Compound  Space group  Case  Functional  Remark  Calculated electronic band gap [eV]
Rb2PbSn2Se4  C2/m  -  DFT-HSE06  -  1.13
Sr2Co2In  Immm  ferromagnetic (001) planes stacked antiferromagnetically  DFT-HSE06  doubtful: the cell isn't fully relaxed  0.00